First-principles data

Formula & Space group & Theory & m_e* in the ab plane [m0] & c-axis electron effective mass [m0] \\
\hline
NiFrP3O9 & R32 & r2SCAN+U & 30 & 24 \\